DFT results

fluorite calcium fluoride, substitutional bismuth impurity at the calcium site | r2SCAN with HSE06 band edges (remark: spin-orbit coupling matters here, and is left out; an unsure finite-size correction; the carriers may be the host's own; a charge may not be stable; the host's gap may be too narrow) | transition level above valence band (+3/+2) 0.56 eV | transition level below conduction band (+3/+2) 8.89 eV | transition level above valence band (+2/+1) 1.12 eV | transition level below conduction band (+2/+1) 8.33 eV